DFT results

The (101) face of Sr-Sc-Zn compound SrSc4Zn5 (P4/mmm, #123) (film 10.0 angstroms in thickness) was studied in HSE06 hybrid DFT, where its density of states within about 0.2 eV of the Fermi level equals 0.629 states/eV per atom.
CuCeOTe (P4/nmm, #129) was studied in DFT-LDA, where its density of states within about 0.2 eV of the Fermi level equals 1.877 states/eV per atom, its spin polarisation near the Fermi level equals 96.26 % and its largest spin moment on one atom equals 0.900 μB.
The (110) face of Sc-Pd-Cu compound Sc3Pd2Cu (P4/mmm, #123) (film 9.2 angstroms in thickness) was studied in TM (remark: doubtful), where its density of states within about 0.2 eV of the Fermi level equals 0.704 states/eV per atom.
LaRu2Ge2 (I4/mmm) was studied in WC, where its density of states within about 0.2 eV of the Fermi level equals 0.444 states/eV per atom.
Within MVS, the Ru-Ni compound Ru4Ni3 (C2/m, #12) is found to have a density of states within about 0.2 eV of the Fermi level of 1.110 states/eV per atom.
Within DFT (PBEsol), the Sr-Ag compound Sr4Ag (I4/m, #87) is found to have a density of states within about 0.2 eV of the Fermi level of 1.255 states/eV per atom, an elastic constant C11 of 20.61 GPa, an elastic constant C12 of 14.98 GPa, an elastic constant C13 of 10.07 GPa, an elastic constant C33 of 31.57 GPa and an elastic constant C44 of 6.48 GPa.
Within DFT (PBEsol), the (100) face of Fe-Ni compound FeNi6 (I4/mmm, #139) (film 3.7 angstroms in thickness) is found to have a density of states within about 0.2 eV of the Fermi level of 1.467 states/eV per atom, a spin polarisation near the Fermi level of -75.57 % and a largest spin moment on one atom of 2.793 μB.
Within DFT (PBEsol), the (101) face of Ta-Pt-Ni compound Ta4PtNi (P4/mcc, #124) (film 7.8 angstroms in thickness) is found to have a density of states within about 0.2 eV of the Fermi level of 0.948 states/eV per atom.
Within r2SCAN meta-GGA, the (10-10) face of Ca-Mg-Rh compound Ca2MgRh3 (P6_3/mmc, #194) (film 4.7 angstroms in thickness) is found to have a density of states within about 0.2 eV of the Fermi level of 0.946 states/eV per atom.
The (101) face of RuCeSiH (P4/nmm, #129) (film 10.7 angstroms in thickness) was studied in DFT (PBEsol), where its density of states within about 0.2 eV of the Fermi level equals 1.577 states/eV per atom, its spin polarisation near the Fermi level equals 49.66 % and its largest spin moment on one atom equals 0.577 μB.
The (110) face of Zr-Pt-Cu-Al compound ZrPtCuAl (F-43m, #216) (film 8.9 angstroms in thickness) was studied in DFT (PBEsol), where its density of states within about 0.2 eV of the Fermi level equals 0.530 states/eV per atom.
A (010) film of Sc3Ta2NbC6 (about 14 Å thick ({11-20} on the underlying hexagonal axes)) was studied in DFT-LDA, where its density of states within about 0.2 eV of the Fermi level equals 0.252 states/eV per atom.